Calculated properties

Task: estimate the r2SCAN+rVV10 result for the reaction O-TaCl4* + GeH4 → O-TaHCl3* + GeH3Cl (ligand swap with a co-reactant; following O-H* + TaCl5 → O-TaCl4* + HCl; the grafted Ta is bonded to one O and one OH of the surface) on alpha-cristobalite SiO2 (101) surface, single silanol coverage 4.9 /nm² (1.63 nm² simulation cell).
Answer: length of the new Ta-H bond in the product 1.73 Å